I on the Te site (site 3 of 7) in ordered Hg0.125Zn0.875Se0.125Te0.875 (Pm) (1 in 14) was studied in SevenNet-0 (machine-learned potential), where its energy of substitution equals -0.21 eV.
Within WC, Zn on the Cu site in SnCuSb (F-43m) (1 in 8) (remark: doubtful: it includes the strain energy of another functional's geometry) is found to have an energy of substitution of 0.34 eV.
La on the Tb site in TbB6 (Pm-3m) (1 in 4) was studied in GGA-PBEsol, where its energy of substitution equals -0.80 eV.
Cd on the Zn site (site 2 of 3) in GaZn5Ca6 (C2/m) (1 in 15) was studied in GGA-PBEsol, where its energy of substitution equals -0.25 eV.
As on the Cu site in Cu3Au-type Cu3Pt (1 in 24) was studied in r2SCAN+SOC, where its energy of substitution equals -0.15 eV.
Ca on the Rb site in Mo2LaRbO8 (P4/nnc) (1 in 4) was studied in r²SCAN, where its energy of substitution equals -0.54 eV.
Within r²SCAN, Pb on the Sc site in Sc2C (P-3m1) (1 in 18) is found to have an energy of substitution of 1.69 eV.
Within r2SCAN+D3(BJ), Li on the Hg site (site 2 of 3) in ordered Cd0.25Hg0.75Te (R3m) (1 in 12) is found to have an energy of substitution of -1.02 eV.
Within r²SCAN, Sb on the Pt site (next to 5 Se and 1 Te) in ordered PtSe1.5Te0.5 (C2/m) (1 in 12) (remark: doubtful: it includes the strain energy of another functional's geometry) is found to have an energy of substitution of 0.94 eV.
P on the Se site (3-fold site) in BiSb5Se2Te7 (P3m1) (1 in 6) was studied in SevenNet-l3i5+D3(BJ) (machine-learned potential), where its energy of substitution equals 0.69 eV.
Within r2SCAN-L, W substituting for Ta (16-fold site) in Ta3Nb3Co7 (R3m) (1 in 12) (remark: doubtful: it includes the strain energy of another functional's geometry) is found to have an energy of substitution of 0.56 eV.
Sn on the As site in In6P5As (Pm) (1 in 4) was studied in r²SCAN (remark: doubtful), where its energy of substitution equals 1.96 eV.
Within r2SCAN+D3(BJ), C on the N site in Ba2NH (R3m) (1 in 7) (remark: doubtful: it includes the strain energy of another functional's geometry) is found to have an energy of substitution of 3.75 eV.
N on the O site in RuZrBa2O6 (I4/mmm) (1 in 18) was studied in SevenNet-0 (machine-learned potential), where its energy of substitution equals 3.59 eV.
Y on the Nb site in A15 SnNb3 (Pm-3n) (1 in 24) was studied in GGA-PBEsol, where its energy of substitution equals 0.83 eV.
Mn substituting for Nb in NbCoAl (I4mm) (1 in 9) was studied in mBEEF (remark: doubtful: it includes the strain energy of another functional's geometry), where its energy of substitution equals 0.67 eV.
In substituting for Sn in Pb8Sn2S5Se5 (P-1) (1 in 4) was studied in r²SCAN, where its energy of substitution equals 0.06 eV.
In substituting for Al (next to 1 N) in Al8C3N4 (R-3m) (1 in 24) was studied in TM (remark: doubtful: it includes the strain energy of another functional's geometry), where its energy of substitution equals 2.68 eV.
Pb on the Ga site (site 2 of 5) in ordered In0.375Ga0.625As0.875Sb0.125 (P1) (1 in 10) was studied in r²SCAN (remark: doubtful), where its energy of substitution equals 1.35 eV.
Os on the Fe site (next to 3 Fe and 5 Si) in Fe11Si5 (Pm-3m) (1 in 22) was studied in r²SCAN (remark: doubtful), where its energy of substitution equals -0.29 eV.
Within GGA-PBEsol, P on the O site (site 6 of 6) in ordered SrHf0.75Zr0.25O3 (P-1) (1 in 24) (remark: doubtful: two programs disagree under PBEsol) is found to have an energy of substitution of 7.72 eV.
Vanadium on the Mo site (next to 4 Mo and 4 Nb) in Mo4WNb2 (R3m) (1 in 16) was studied in BEEF-vdW (remark: doubtful: it includes the strain energy of another functional's geometry), where its energy of substitution equals 0.03 eV.
Sb on the Nb site (next to 2 C and 4 N) in Nb3TiC2N2 (I4/mmm) (1 in 12) was studied in HSE, where its energy of substitution equals 6.16 eV.
La on the Ta site in D022 Al3Ta (I4/mmm) (1 in 9) was studied in OFR2 (remark: doubtful: it includes the strain energy of another functional's geometry), where its energy of substitution equals 1.96 eV.